DFT results

SnSrS3 in No. 62, neutral tin monovacancy, 40-atom simulation cell, with respect to the elemental phases; r²SCAN; ΔE_f: 3.78 eV
Ge4Si3C in No. 156, neutral silicon monovacancy (site 1 of 3), 32-atom simulation cell, with respect to the elemental phases; optB86b-vdW (remark: doubtful: it includes the strain energy of another functional's geometry); ΔE_f: 1.74 eV
rutile GeO2 (110) surface, 9.4 Å thick layer; HSE06@PBE; CBM depth below vacuum: 5.97 eV
SnGe3 in C2/m, (001) surface, 21.4 Å film, hydrogen-capped; GGA-PBEsol; work function: 4.31 eV